Computed values

We ran HSE06 on r²SCAN geometries on a Ga atom (bonded to 4 O; 3.16 Å from the defect) at an O vacancy holding one H (charge +1; as H on metal; the missing O was bonded to 2 In and 1 Ga; nearest metals Ga at 1.9 Å, In at 2.3 Å, In at 2.6 Å, Zn at 2.8 Å and In at 3.1 Å) in non-crystalline InGaZnO4 formed by cooling at 270 kelvin per picosecond (remark: such values missed their lab check; a learned potential made the glass) and found that its ⁷¹Ga QCC (C_Q) is 17.9 MHz.